- tantalum niobium oxide (TaNbO5) (space group P2/m), F atom occupying an O lattice site (next to 2 Nb), 1 in 20: DFT (r2SCAN) (remark: doubtful) total magnetic moment per cell 0.339 Bohr magnetons, max. atomic spin moment ms 0.083 Bohr magnetons